First-principles data

In3AlP2Sb2 [#6] was studied in r²SCAN, where its unit cell dimension a equals 6.075 Å, its b-axis length equals 4.305 Å and its lattice parameter c equals 8.710 Å.
Within GGA-PBEsol, Be_Ge in Mn3Ge [#194] (dopant: Be, 8.33%) is found to have a unit cell dimension a of 5.061 Å, a lattice parameter c of 4.086 Å, an average nearest-neighbor distance at the 12-coordinate dopant site of 2.467 Å and a ΔV/V (per-atom volumes) of -1.364 %.
Within r²SCAN, Cu2NiAsS4 [#121] is found to have a unit cell dimension a of 5.242 Å and a lattice parameter c of 10.36 Å.
TaNbSi3C5 [#156] was studied in r²SCAN, where its unit cell dimension a equals 3.186 Å and its lattice parameter c equals 13.56 Å.
Within GGA-PBEsol, Fe4Pt3Pd [#123] is found to have a unit cell dimension a of 5.362 Å and a lattice parameter c of 3.716 Å.
Bi_As in Ga3PAsSb [#115] (site fraction 1/4) was studied in r²SCAN, where its unit cell dimension a equals 4.108 Å, its lattice parameter c equals 17.39 Å, its average nearest-neighbor distance at the 4-coordinate dopant site equals 2.660 Å and its ΔV/V (per-atom volumes) equals 2.861 %.
Sc4Zn [#139] was studied in r²SCAN, where its unit cell dimension a equals 3.275 Å and its lattice parameter c equals 21.08 Å.
Within GGA-PBEsol, Hf_V in Ag2VPO6 [#12] (site fraction 1/4) is found to have a unit cell dimension a of 12.82 Å, a b-axis length of 6.352 Å, a lattice parameter c of 6.188 Å, an average nearest-neighbor distance at the 2-coordinate dopant site of 1.981 Å and a ΔV/V (per-atom volumes) of 2.991 %.